Calculated properties

CoPtSi in F-43m by RPA@r2SCAN -> enthalpy of formation -0.41 eV per atom
WV2C2 in R-3m by RPA@r2SCAN -> enthalpy of formation -0.27 eV per atom
Sr$_3$Bi$_2$Se$_6$ in R$\bar{3}$m, #166 by rVV10 -> enthalpy of formation -1.31 eV per atom
ZrNbN$_2$ in Pmma, #51 by SevenNet-0 (machine-learned potential) -> enthalpy of formation -1.36 eV per atom
Cd$_2$SnPbSb$_4$ in I$\bar{4}$, #82 by revTPSS (remark: doubtful: it includes the strain energy of another functional's geometry) -> enthalpy of formation 0.10 eV per atom
MgAgF$_4$ in I4/mcm, #140 by DFT (PBEsol) -> enthalpy of formation -2.19 eV per atom
YGe$_2$TaO$_8$ in I$\bar{4}$m2, #119 by r2SCAN+D3(BJ) -> enthalpy of formation -2.63 eV per atom
Al$_2$BN$_2$P in Imm2, #44 by RPA@r2SCAN -> enthalpy of formation -0.96 eV per atom
PbAg$_2$S$_2$ in P$\bar{3}$m1, #164 by PET-MAD-S 1.6 (machine-learned potential) -> enthalpy of formation -0.34 eV per atom
CaYSe$_2$ in P4/mmm, #123 by DFT-LDA -> enthalpy of formation -2.01 eV per atom
TiW2C2 in Immm by SevenNet-0 (machine-learned potential) -> enthalpy of formation -0.46 eV per atom
Ca$_2$LaN$_2$ in R$\bar{3}$m, #166 by r2SCAN+rVV10 -> enthalpy of formation -1.17 eV per atom
TiTaWPt in F$\bar{4}$3m, #216 by DFT-LDA -> enthalpy of formation -0.39 eV per atom
Os6AlSi in P4/mmm by PET-OMat-S (machine-learned potential) -> enthalpy of formation 0.29 eV per atom
SrCaLa$_2$Au in P4/mmm, #123 by optB86b-vdW (remark: doubtful: it includes the strain energy of another functional's geometry) -> enthalpy of formation -0.16 eV per atom
PbCd$_3$Se$_3$S in Cm, #8 by LAK (remark: doubtful: it includes the strain energy of another functional's geometry) -> enthalpy of formation -0.75 eV per atom
TiNbNi$_8$Ga$_2$ in P$\bar{1}$, #2 by HSE06 hybrid DFT -> enthalpy of formation -0.29 eV per atom
TiPt$_2$Se$_5$Te in Cm, #8 by SCAN+rVV10 -> enthalpy of formation -0.67 eV per atom
Rh$_3$Ir in Pm$\bar{3}$m, #221 by optB86b-vdW -> enthalpy of formation -0.01 eV per atom
Zr2N2S in P-3m1 by RPA@r2SCAN -> enthalpy of formation -1.87 eV per atom
PtAg in P-6m2 by DFT (PBEsol) -> enthalpy of formation -0.03 eV per atom
Sn4Zn2SeTe5 in P3m1 by DFT-LDA (remark: doubtful: it includes the strain energy of another functional's geometry) -> enthalpy of formation -0.23 eV per atom
RhCu2 in Fd-3m by HSE06 hybrid DFT -> enthalpy of formation 0.12 eV per atom
Mg$_6$CdZnTe$_8$ in P4/mmm, #123 by DFT (PBEsol) -> enthalpy of formation -0.66 eV per atom